Computed values

1. RhTiAs in Pnma, orthorhombic, (210) facet: PET-MAD transition-state energy for N₂ dissociation (MLIP energies and geometries) 1.53 eV, non-dissociative N₂ adsorption energy for structures optimised and evaluated with a machine-learning interatomic potential -0.59 eV, MLIP energy of adjacent coadsorbed N₂ fragments (MLIP-relaxed structures) -0.55 eV